First-principles data

PBEsol gives YGaI (space group P-3m1) (r2SCAN structure) (remark: without dispersion, so weakly bound layers or chains may lie too far apart) a mean Fermi velocity of 2.97 ×10⁵ m/s.